Simulation summary

Within r2SCAN, Sc2PCl3 (space group P4/mmm) (+3% uniaxial strain along [110]) is found to have an electronic density of states near the Fermi level (within about 0.2 eV) of 0.266 states/eV per atom.

Within WC, LiBeAs (space group P4/nmm) (+1% axial strain in the [100] direction) is found to have a directionally averaged hole effective mass (harmonic mean) of 0.282 mₑ, a strain energy per atom of 0.677 meV/atom and a uniaxial stress (tension positive) of 1.483 GPa.

Within MACE-MPA-0+D3(BJ) (machine-learned potential), ZnPb₃O₄ (space group P4mm) is found to have a G_VRH of 16.42 GPa, an aggregate Young's modulus Y (VRH) of 42.78 GPa, a c11 of 90.33 GPa, a c12 of 79.50 GPa, a c13 of 16.31 GPa and a c33 of 25.42 GPa.

Within CHGNet 0.3.0 (machine-learned potential), HfWCo (space group Fmmm) (+1.5% biaxial strain in the (100) plane) is found to have an atomic volume of 16 Å³/atom.

Within PBE+U, KMn3NbO9 (space group Pmn21) is found to have a cell parameter a of 3.850 angstrom, a b lattice parameter of 6.264 angstrom and a cell parameter along the c axis of 14.77 angstrom.

Within r2SCAN, ordered Ge₀.₂₅Si₀.₇₅O₂ (space group P3) (-1.5% biaxial (0001) strain at constant perpendicular cell length) is found to have a CBM effective mass of 0.60 mₑ.

Hf₂N₂O (space group I4/mmm) (at 4.5 GPa) was studied in PBEsol, where its atomic volume equals 17 Å³/atom.

Within r2SCAN, galena (PbS) (space group Fm3̄m) (+2.4% [001] uniaxial strain, lateral dimensions fixed) is found to have a minimum optical phonon frequency ω_min at the Γ point (imaginary modes negative) of -44.88 cm-1.

Within rigid-ion Morse (force field), Zr₂TiGeO₈ (space group Cm) (under biaxial strain of -1.2% in the (010) plane) (remark: doubtful: it relaxed to a cell whose proportions differ from the given one's by over 8%) is found to have a strain energy per atom of 5.398 meV/atom and an average in-plane stress (tensile positive) of -5.774 GPa.

Cu₃Cl₂Br (space group Immm) was studied in revPBE, where its minimum optical phonon frequency ω_min at the Γ point (imaginary modes negative) equals -58.33 cm-1.

Within vdW-DF-cx, VMoCl6 (space group P-31m) is found to have a computed energy band gap of 0.0 eV.

K₃P (space group P6₃/mmc) (+5.4% [11̄00]/[0001] shear strain) was studied in PBE0, where its computed energy band gap equals 1.5 eV.